{"compound": "Pb₂Si₄C₅Ge", "space_group": "Cm", "method": "r2SCAN", "remark": "doubtful: a reported test of magnetic order or of stability may not show what is said of it", "formation energy [eV/atom]": 0.46}
{"compound": "Pb5S4Se", "space_group": "Immm", "method": "PET-OMat-S (machine-learned potential)", "formation energy [eV/atom]": -0.55}
{"compound": "FeB-type NiY", "method": "SevenNet-0 (machine-learned potential)", "formation energy [eV/atom]": -0.45}
{"compound": "Cs2O", "space_group": "R-3m", "lab value": "formation enthalpy -82.7 kcal/mol, or -1.2 eV/atom (298 K)", "method": "SevenNet-l3i5 (machine-learned potential)", "formation energy [eV/atom]": -0.99}